We ran r2SCAN on HSE06 geometries on interstitial C in 4H-SiC in P63mc (4H polytype, charge -1, spin 1/2, about Cs symmetry, nucleus: C with 1 C at 1.43 Å and 3 Si at 1.78 to 2.03 Å, part of the defect, 1.43 Å from the atom with the most spin) (remark: in a test radical the isotropic part was over 25% off the all-electron value) and found that its isotropic ¹³C hyperfine coupling constant is 4.55 MHz and its b(¹³C) (where A∥ = a + 2b) is 11.0 MHz.